Compound & Case & Functional & Remark & Result \\
\hline
subsurface interstitial N under the Ru(0001) surface & the most weakly bound atom of an adsorbed layer of 10.5 N atoms/nm² (6 per cell), with the others left on the surface, most stable site up to 2.15 Å deep & r2SCAN+rVV10 on rescaled rev-vdW-DF2 geometries & the same calculation in rev-vdW-DF2 missed its lab check on pure metals; reference state: metastable, as a structure with two adatoms bonded lies lower & energy relative to N on the surface 0.46 eV \\
H$_{3}$PO$_{4}$-assisted Si-O hydrolysis step in aqueous etching of SiO$_{2}$ (modeled by the Si(OSiH$_{3}$)(OH)$_{2}$-OSiH$_{3}$ cluster) & 3 further explicit waters, etchant at 1 mol/L, associative path & PBE0-D3(BJ)/SMD//B3LYP-D4 & this method missed its lab check & Gibbs energy barrier at 25 °C (largest rise from the reactants or any minimum reached first) 80.7 kJ/mol; log10 of the Eyring rate per bond in s⁻¹ (25 °C, 1 mol/L of etchant) -1.3 \\
non-crystalline In–Ga–Zn oxide with [In]:[Ga]:[Zn] = 1:2:1 & O atom (bonded to 1 In, 1 Ga and 1 Zn; 2.58 Å from the defect) at an O vacancy (charge 0; the missing O was bonded to 1 In and 2 Ga; nearest metals In at 1.6 Å, Ga at 1.7 Å, Ga at 2.9 Å, In at 3.1 Å and Zn at 3.4 Å) & r²SCAN & such values missed their lab check; a learned potential made the glass; includes a lasting rearrangement of the glass & quadrupole coupling C_Q of ¹⁷O 5.74 MHz; field-gradient asymmetry η 0.08 \\
first intermediate in the aqueous cleavage of the Si-O bond of Si(OH)F2-OSiH3 (a cluster model of SiO2) by HO2⁻ (keeping its O-O bond) & 3 further explicit waters, etchant at 1 mol/L, associative path; at this point: adduct & ωB97M-V/SMD//B3LYP-D4 & - & Si-O Wiberg bond order (bond to the leaving group) 0.64; intrinsic atomic orbital charge on the central Si 1.94 e; intrinsic atomic orbital charge on the leaving O -1.01 e \\